Computed values

1. O3-ScNaO2, +3% biaxial (0001) strain at constant perpendicular cell length: DFT (PBEsol) (remark: without LO-TO splitting) maximum zone-center phonon frequency (no LO-TO splitting) 496 1/cm